tetragonal SrZnF4 in I4/mcm was studied in r2SCAN, where its volumetric mass density equals 4.46 g cm⁻³.